Computed values

gaseous Zr(OMe)4(SMe2)⁺, doublet, cation of: (dimethyl sulfide)tetramethoxozirconium by ωB97X-D3(BJ) -> highest single-ligand methoxide spin population (Hirshfeld analysis) 0.24, Hirshfeld spin population on the dimethyl sulfide ligand 0.74